MgZnO2 (R-3m), uniaxially strained by +2.4% along [0001] by GGA-PBEsol => harmonic mean of the directional hole effective masses 1.060 m_e
InGaPAs (R3m), uniaxially strained by +1.5% along [11-20] by revTPSS => calculated direct gap Eg,dir 0.223 eV
Na2TaNbO6 (Pmm2) by GGA-PBEsol => lowest Γ-point phonon frequency excluding acoustic modes (imaginary reported as negative) -71.91 cm^-1, mean electronic dielectric constant ε∞ 5.334, direction-averaged n(0) 2.309
V2STe2 (P3m1), -3.6% biaxial strain in the (0001) plane, other dimensions held by MACE-MPA-0 (machine-learned potential) => E(ε) − E(0) 23.31 meV atom⁻¹, average in-plane stress (tensile positive) -4.490 GPa